Q: What does r2SCAN+rVV10 give for an SnS-type monolayer of PbGeSe2 (Ge and Se above, Pb and Se below) (uniform polarization reversal at fixed lattice, s is the path length over all atoms) (remark: not checked against measurements)?
A: The polar shift of the metal sublattice along the armchair (AC) direction at s = 0.11 Å is 0.33 Å, the polar shift of the metal sublattice along the armchair (AC) direction at s = 0.23 Å is 0.25 Å, the polar shift of the metal sublattice along the armchair (AC) direction at s = 0.34 Å is 0.17 Å, the polar shift of the metal sublattice along the armchair (AC) direction at s = 0.47 Å is 0.08 Å, the polar shift of the metal sublattice along the armchair (AC) direction at s = 0.57 Å is 0.00 Å and the polar shift of the metal sublattice along the armchair (AC) direction at s = 0.71 Å is -0.11 Å.